Computed values

InGaZnO4 in P2/m, No. 10, vacancy-silicon pair (VZn–SiGa), with its cations ordered, in its lowest form at each charge by DD-r2SCAN (remark: not checked against measurements) → lowest of the three principal elastic dipole components, charge -1, Fermi level pinned to the VBM (positive = lattice dilation) -6.1 eV, intermediate principal value of the elastic dipole tensor (positive = expansive) for charge state -1, Fermi level at the VBM -4.9 eV, highest principal component of the elastic dipole tensor, P_max (charge state -1, Fermi level at the valence band maximum, positive for expansion of the host) -1.7 eV
Si-doped wurtzite Al0.67Sc0.33N with Si on 12.5% of cation sites and charge-compensating vacancies on 4.17% of cation sites, stress-free, one quasi-random Al24Sc16Si6N48 cell by r2SCAN+rVV10 → average Born dynamical charge of Al transverse to the c axis 2.66 e, average Born effective charge of Al, ∥ c 2.75 e, average Born dynamical charge of Sc transverse to the c axis 3.04 e, average Born effective charge of Sc, ∥ c 3.28 e, average Born dynamical charge of Si transverse to the c axis 3.28 e, average Born effective charge of Si, ∥ c 3.42 e
bare Si(001)-2×1 surface, reaction SbH3(g) → SbH2* + H* (dissociative adsorption; SbH2 goes to the Si atom and H to the Ge atom) at the two atoms of one dimer (bare Si and bare Ge), 2.36 nm² cell by RPBE//r2SCAN+rVV10 (remark: r2SCAN+rVV10 missed its lab check on barriers; a lower path may exist) → activation energy from the adsorbed state 0.60 eV, transition-state energy relative to the separated reactants 0.19 eV, backward reaction barrier 1.66 eV
SiH3(NiPr2) on fluorinated monoclinic HfO2(-111) with 18.3 F/nm², coverage 0.76 per nm², intact by rev-vdW-DF2//r2SCAN+rVV10 (remark: not checked against measurements; the surface is metastable, as it has a lower form; a bond of the surface opens) → E_ads (negative for stable adsorption) -0.75 eV
Mo(110) (clean surface), reaction Ru(EtCp)2 → C14H17Ru* + H* (by C-H scission; Ru(EtCp)2 = bis(ethylcyclopentadienyl)ruthenium) at a full inhibitor layer of butanethiol (bound by BuSH → C4H9S* + ½ H2; 5.9 per nm²), less one molecule per cell,, 1.54 nm² cell, gas at 10 Pa by transition-state theory on r2SCAN+rVV10 (remark: not checked against measurements; an unconfirmed saddle; assumes that the H is carried off; the inhibitors move aside, over an unknown barrier; with estimated vibrations) → log10(r_net / s⁻¹) per site at 150 °C, competing reactions neglected -12.0, log10(r_net / s⁻¹) per site at 250 °C, competing reactions neglected -10.0, log10(r_net / s⁻¹) per site at 350 °C, competing reactions neglected -8.6
elementary step CH2NH* + * → CH2* + NH* on Co(0001) by r2SCAN+rVV10//rev-vdW-DF2 (remark: not checked against measurements) → reaction energy for separately adsorbed reactants and products -0.11 eV
the gas-phase dissociative electron attachment e⁻ + CF3CH=CHCF3 → CF3CHCHCF2⁻ + F, parent molecule: (E)-1,1,1,4,4,4-hexafluoro-2-butene by B2GP-PLYP-D3(BJ)//ωB97X-D3(BJ) (remark: not checked against measurements) → thermochemical reaction threshold ΔE(0 K) 3.21 eV
O dangling bond (backed by one Si) with F in place of the O near the interface of SiO2 on Si(001), 4.0 Å into the amorphous SiO2 from interface 1 by HISS (remark: one site in one model; not checked against measurements) → passivation reaction energy (negative if exothermic) exchanging atoms with F2 molecules and O2 molecules (Fermi level at mid-gap of Si) -2.65 eV
α-Al2O3, tungsten in an interstitial position (W(i)), in its lowest form at each charge by r2SCAN (remark: not checked against measurements) → relaxation volume at charge +2, Fermi level at the top of the valence band 21.8 Å^3, trace of the relaxation volume tensor for q = +2, E_F at the CBM 37.7 Å^3
electron-attachment-induced cleavage of vapor-phase BFBr into neutral BBr and the atomic fluorine anion by CCSD(T)//ωB97X-D3(BJ) (remark: not checked against measurements) → thermochemical reaction threshold ΔE(0 K) 2.01 eV
Al3V in I4/mmm, interstitial N, D022 structure by RPBE (remark: not checked against measurements) → relative formation energy of N (most stable site = 0) under extreme Al-rich conditions, at which a native defect forms at no energy cost 0.71 eV, relative formation energy of N (most stable site = 0) under extreme V-rich conditions, at which a native defect forms at no energy cost 0.00 eV, formation energy relative to the most stable N site, at the midpoint of the chemical potential range 0.00 eV
amorphous In-Ga-Zn oxide (In:Ga:Zn = 4:1:1), O atom (of a hydroxyl; neighbours In at 2.12 Å (which has 6 O), In at 2.12 Å (5 O), In at 2.38 Å (6 O); H at 0.978 Å; 0.98 Å from the defect) at interstitial H (charge +1; as a hydroxyl; nearest metals In at 2.3 Å, In at 2.6 Å, Zn at 2.6 Å, In at 2.6 Å and In at 2.8 Å), 1 eV broadening, energy scale calibrated to ZnO's measured peak by r2SCAN with half a core hole (remark: such values missed their lab check; a learned potential made the glass) → O K-edge onset energy (σ = 0.25 Mb) 533.35 eV, center of mass of the O K-edge XAS spectrum between 528 and 548 eV 540.08 eV, O K-edge XAS peak position (1st of 2 peaks) 535.5 eV, O K-edge absorption peak energy (2nd of 2 peaks) 541.3 eV